First-principles data

| formula | space group | theory | lightness (L*) | a* (CIELAB colour) | b* (CIELAB color) | CIELAB chroma |
|---|---|---|---|---|---|---|
| Mn3Pd4Ge | I4/mmm | DFT (r2SCAN) | 79 | 2 | -1 | 2 |